Calculated properties

Q: What does r2SCAN+D4 give for NdSBr in P2₁/c?
A: The density is 5.01 g/cm3 and the formation energy with respect to competing phases is -10 meV atom⁻¹.
Experiment gives it a density of 5.1 g/cm³ (monoclinic, X-ray density).

Task: estimate the r2SCAN+rVV10 result for ordered BSe₀.₂₅S₀.₇₅ in R3̄m.
Answer: density 3.16 g/cm3, formation energy with respect to competing phases 9 meV atom⁻¹ and E_coh 5.05 eV per atom

Q: What does r2SCAN meta-GGA give for Ba₂Cu₂I in P6̄m2?
A: The density is 5.35 g/cm3, the formation energy with respect to competing phases is -33 meV atom⁻¹, the E_coh is 3.31 eV per atom and the DOS at the Fermi level is 0.76 per eV per atom.

Task: estimate the r2SCAN+rVV10 result for ThTe₃ in Cmcm.
Answer: density 8.01 g/cm3, formation energy with respect to competing phases 46 meV atom⁻¹, E_coh 4.56 eV per atom and DOS at the Fermi level 0.30 per eV per atom
In the lab, ThTe3 (monoclinic, P21/m) shows a density of 7.44 g/cm³ (X-ray).

Task: estimate the r2SCAN meta-GGA result for Th₂Si(P₂O₇)₃ in P1̄ (treated as non-magnetic).
Answer: density 3.93 g/cm3 and E_coh 6.00 eV per atom

Task: estimate the r2SCAN meta-GGA result for ZrV₂H₃ in R3̄m.
Answer: density 5.66 g/cm3, formation energy with respect to competing phases 55 meV atom⁻¹, E_coh 4.03 eV per atom and DOS at the Fermi level 0.32 per eV per atom

Q: What does r2SCAN meta-GGA give for LiAuSn in P6₃/mmc?
A: The density is 9.24 g/cm3, the formation energy with respect to competing phases is 0 meV atom⁻¹, the E_coh is 3.18 eV per atom and the DOS at the Fermi level is 0.25 per eV per atom.

Task: estimate the r2SCAN meta-GGA result for BaHfN₂ in P6₃/mmc.
Answer: density 9.25 g/cm3, formation energy with respect to competing phases 157 meV atom⁻¹ and E_coh 5.91 eV per atom

Q: What does r2SCAN meta-GGA give for Sr₂(BH₄)I₃ in P3m1?
A: The density is 3.62 g/cm3, the formation energy with respect to competing phases is 1 meV atom⁻¹ and the E_coh is 3.40 eV per atom.

Task: estimate the r2SCAN meta-GGA result for Na₂MgSnS₄ in P2/m.
Answer: density 3.27 g/cm3, formation energy with respect to competing phases 3 meV atom⁻¹ and E_coh 3.55 eV per atom

Q: What does r2SCAN+rVV10 give for CdSb₂S₃I₂ in C2/m?
A: The density is 4.95 g/cm3, the formation energy with respect to competing phases is 36 meV atom⁻¹ and the E_coh is 2.83 eV per atom.

Q: What does r2SCAN meta-GGA give for half-Heusler MgAuSn in F4̄3m?
A: The density is 8.44 g/cm3, the formation energy with respect to competing phases is -65 meV atom⁻¹ and the DOS at the Fermi level is 0.34 per eV per atom.

Task: estimate the r2SCAN meta-GGA result for MgCu3Al4Sn in I-4m2.
Answer: density 4.78 g/cm3, formation energy with respect to competing phases 64 meV atom⁻¹, E_coh 3.60 eV per atom and DOS at the Fermi level 0.28 per eV per atom

Q: What does r2SCAN meta-GGA give for LiCaHg in P-6m2?
A: The density is 5.44 g/cm3, the E_coh is 1.75 eV per atom and the DOS at the Fermi level is 0.546 per eV per atom.

Task: estimate the r2SCAN meta-GGA result for YCu5Sn in Pnma.
Answer: density 8.20 g/cm3, formation energy with respect to competing phases 23 meV atom⁻¹, E_coh 4.10 eV per atom and DOS at the Fermi level 0.20 per eV per atom

Task: estimate the r2SCAN+rVV10 result for HgI₂ in I4̄2d.
Answer: density 6.28 g/cm3, formation energy with respect to competing phases 5 meV atom⁻¹ and E_coh 1.54 eV per atom
In the lab, HgI2 (P42/nmc) shows a density of 6.4 g/cm³ (300 K) and a cohesive energy of 1.31 eV per atom (heats of formation).

Task: estimate the r2SCAN+rVV10 result for Sb3S4Cl in C2/m.
Answer: density 4.73 g/cm3, formation energy with respect to competing phases 65 meV atom⁻¹ and E_coh 3.14 eV per atom

Task: estimate the r2SCAN meta-GGA result for zinc-blende PdH.
Answer: density 9.59 g/cm3, formation energy with respect to competing phases -39 meV atom⁻¹, E_coh 3.33 eV per atom and DOS at the Fermi level 0.22 per eV per atom
As measured, PdH (Fm-3m) has a cohesive energy of 3.29 eV per atom.

Task: estimate the rev-vdW-DF2 result for PbBr₂ in P3̄m1.
Answer: density 5.74 g/cm3
Measurements on PbBr2 (Pnma) find a density of 6.67 g/cm³.

Q: What does r2SCAN+rVV10 give for Rb₂HgF₄ in I4/mmm?
A: The density is 5.26 g/cm3, the formation energy with respect to competing phases is 12 meV atom⁻¹ and the E_coh is 3.26 eV per atom.

Task: estimate the r2SCAN+rVV10 result for Y₆NiI₁₀ in P1̄.
Answer: density 5.02 g/cm3, formation energy with respect to competing phases -8 meV atom⁻¹ and E_coh 4.08 eV per atom

Task: estimate the r2SCAN+rVV10 result for Ca(OH)₂ in R3̄m.
Answer: density 2.19 g/cm3, formation energy with respect to competing phases 25 meV atom⁻¹ and E_coh 4.54 eV per atom
Measurements on Ca(OH)2 (P-3m1) find a cohesive energy of 2097.9 kJ/mol (298 K, enthalpy of atomisation at 298.15 K). Measurements on Ca(OH)2 (phase not stated) find a density of 2.24 g/cm³ (hexagonal).

Task: estimate the GGA-PBEsol result for MgNiZn2 in Fm-3m.
Answer: density 6.58 g/cm3 and DOS at the Fermi level 0.35 per eV per atom

Task: estimate the r2SCAN+rVV10 result for CsPdCl3 in Pm-3m (no spin).
Answer: density 4.67 g/cm3, E_coh 3.26 eV per atom and DOS at the Fermi level 0.239 per eV per atom

Q: What does r2SCAN meta-GGA give for BiTaO₂F₄ in I4̄m2?
A: The density is 7.53 g/cm3 and the E_coh is 5.26 eV per atom.

Q: What does r2SCAN meta-GGA give for CaYAl2Si2 in P-6m2?
A: The density is 3.13 g/cm3, the formation energy with respect to competing phases is 24 meV atom⁻¹, the E_coh is 4.32 eV per atom and the DOS at the Fermi level is 0.34 per eV per atom.

Q: What does r2SCAN+rVV10 give for Cs₂NiI₆ in I4/mmm?
A: The density is 5.07 g/cm3, the formation energy with respect to competing phases is 67 meV atom⁻¹ and the E_coh is 2.53 eV per atom.

Task: estimate the r2SCAN meta-GGA result for NaTiSbO5 in Cc.
Answer: density 4.26 g/cm3, formation energy with respect to competing phases 162 meV atom⁻¹ and E_coh 5.02 eV per atom

Q: What does GGA-PBEsol give for CaIn₂Sn in P4/mmm?
A: The density is 6.39 g/cm3 and the DOS at the Fermi level is 0.45 per eV per atom.

Q: What does r2SCAN meta-GGA give for Dy₄TiS₆ in C2/m?
A: The density is 6.16 g/cm3, the formation energy with respect to competing phases is 36 meV atom⁻¹ and the DOS at the Fermi level is 0.25 per eV per atom.

Task: estimate the r2SCAN meta-GGA result for Mo₅Si₃C in P6₃/mcm.
Answer: density 8.01 g/cm3, formation energy with respect to competing phases 41 meV atom⁻¹, E_coh 5.85 eV per atom and DOS at the Fermi level 0.46 per eV per atom

Task: estimate the r2SCAN meta-GGA result for SrTc₂Si₂ in I4/mmm.
Answer: density 6.06 g/cm3, formation energy with respect to competing phases 52 meV atom⁻¹, E_coh 5.16 eV per atom and DOS at the Fermi level 0.51 per eV per atom